Calculated properties

Formula, Space group, System, Functional, Remark, Result
Ba₃Zn₂Sn₄, No. 12, +1% isotropic strain within the (001) plane, r2SCAN, -, volume 33.4 Å³ per atom
Si₄CSn₃, No. 160, at a pressure of 3 GPa, PBEsol, -, volume 21.8 Å³ per atom
Sc₂TaC₂, No. 15, -3% isotropic strain within the (001) plane, PET-MAD-S 1.6 (machine-learned potential), -, strain energy 23.97 meV/atom; ⟨σ∥⟩ (tension positive) -9.032 GPa
TaSnTeS₂Se, No. 8, -, r2SCAN+rVV10, -, ΔHf -0.64 eV/atom
La₃Ni₂S₆, No. 139, +1.2% isotropic strain within the (001) plane, LDA, -, D(E) averaged from about 0.4 eV below to about 0.4 eV above EF 0.632 states/eV per atom
Ba₃CaO₄, No. 65, -, LDA, -, effective mass of electrons 0.51 mₑ
In4HgTe3, Pmmm, -, HSE06, -, D(E) averaged from about 0.4 eV below to about 0.4 eV above EF 0.327 states/eV per atom
VFeCoNi, No. 47, at the lattice parameters of VFeCoAg, r2SCAN, doubtful: it relaxed to a cell whose proportions differ from the given one's by over 8%, magnetization M 0.46 μ_B/atom
Cs₂Na₂Mg₄Sb₃As, No. 107, -, HSE06, -, calculated minimum vertical band gap 1.311 eV; directionally averaged hole effective mass (harmonic mean) 0.504 mₑ; Hill-averaged shear modulus GH 9.06 GPa; polycrystalline Young's modulus (Hill) 23.22 GPa; single-crystal elastic constant C11 43.15 GPa; single-crystal elastic constant C12 12.91 GPa
TiW4, I4/m, -, PBEsol, -, single-crystal elastic constant C33 471.5 GPa; single-crystal elastic constant C44 107.2 GPa; Poisson's ratio from the Hill-averaged bulk and shear moduli 0.312; longitudinal wave velocity of the polycrystalline aggregate 5.070 km s⁻¹; aggregate shear-wave velocity VS 2.649 km s⁻¹; θD from elastic constants 353.4 K
Mg₅RhCu, No. 123, at the lattice parameters of Mg₅RhAg, PBEsol, -, single-crystal elastic constant C33 64.26 GPa; single-crystal elastic constant C44 34.05 GPa; Poisson's ratio from the Hill-averaged bulk and shear moduli 0.287; longitudinal wave velocity of the polycrystalline aggregate 4.915 km s⁻¹; aggregate shear-wave velocity VS 2.685 km s⁻¹; θD from elastic constants 331.6 K
Ti4InGaC2, R-3m, -, r2SCAN, -, calculated electronic band gap 0.00 eV